cubic Ba6HfO8 (space group #225); r2SCAN; cell volume per atom 20.8 Å^3/atom
monoclinic Zr5Mo (101) (space group #12); r2SCAN; surface energy per unit area 1.65 J/m2
tetragonal SrMnSb2 (space group #129); r2SCAN+rVV10; density 5.75 g/cc; signed distance to the hull of all other phases (positive above) 6 meV per atom; atomization energy per atom 3.51 eV atom⁻¹; density of states at the Fermi level 0.15 per eV per atom
cubic Ba2FeNbO6 (space group #225); r2SCAN; density 6.45 g/cc; signed distance to the hull of all other phases (positive above) -17 meV per atom; atomization energy per atom 6.07 eV atom⁻¹
trigonal NiAsO3 (space group #162); r2SCAN+U; area-weighted mean surface energy from the Wulff construction 0.76 J/m2; surface area fraction of the dominant form on the equilibrium crystal shape 43 %; ECS flatness 1.178; elongation of the Wulff shape 1; particle sphericity from the Wulff construction 0.88; formation energy of a 5 nm nanoparticle -1.225 eV atom⁻¹
MgZn3Te4 (space group I-42m); HSE06+D3; ΔEf -0.63 eV atom⁻¹
monoclinic CoNi3Si4 (space group #11), face: (2 1 0); RPBE (remark: on (210)); DFT-RPBE potential of zero charge (pzc) 0.12 V; EDL capacitance calculated with the RPBE functional 16.8 μF/cm²
orthorhombic K2Ag2SnTe4 (space group #42); r2SCAN+rVV10; compression modulus 26 GPa
tetragonal Ag2HgSnSe4 (100) (space group #82); r2SCAN+rVV10 (remark: perhaps lowered by a distortion); surface energy per unit area 0.43 J/m2
orthorhombic VNiSi (space group #62); r2SCAN; maximum local magnetic moment 1.33 Bohr magnetons; saturation magnetisation μ_0M_s 0.00 T; abs(P(EF)) 0.00 %; energetic preference for ferromagnetism over the lowest-lying alternative ordering -40 meV per magnetic atom
Mg4PdAl3Cr4S16 (space group P2/m), (110) surface; r2SCAN; surface energy per unit area 0.63 J/m2
cubic In2O3; r2SCAN; density 7.04 g/cc; atomization energy per atom 4.51 eV atom⁻¹; vs lab value: density = 7.12 g/cm³ (bulk), cohesive energy = 4.4626 eV per atom (cubic, 0 K)